Crystal; Case; Method; Remark; Result
(101) surface of α-cristobalite SiO2 with 4.9 Q³ silanols/nm²; "band of the bend of OH bonded to Si (the 2nd highest in wavenumber of 3 such; one mode per cell) at the reacting site after the step O-H* + Si(nPr)(OMe)3 → O-Si(nPr)(OMe)2* + MeOH, cell covering 1.6 square nanometres"; GGA-PBEsol; "not checked against measurements; the product may have lower forms; rough, from few k-points"; in-plane infrared intensity I_x + I_y per cell 73 km/mol
H–Si(111) (one Si–H bond per surface Si); "band of the N-C stretch of CH3 bonded to N (mixed with the C-C stretch of CH3 bonded to C; 3 modes per cell) at the reacting site after the step Si-H* + Hf(NEtMe)4 → Si-Hf(NEtMe)3* + HNEtMe, cell covering 1.2 square nanometres"; r2SCAN+rVV10; "not checked against measurements; this method's intensities are noisy on Si and Ge, and weak ones by twofold or more; the product may have lower forms"; out-of-plane IR intensity per cell 7.9 km/mol
β-Si3N4(0001) with 6.0 Cl and 6.0 NH per nm²; "band of the bend of NH bonded to two Si (mixed with the antisymmetric Si-N stretch of NH bonded to two Si; 9 modes per cell), 1.5 nm² cell"; GGA-PBEsol; not checked against measurements; out-of-plane IR intensity per cell 90 km/mol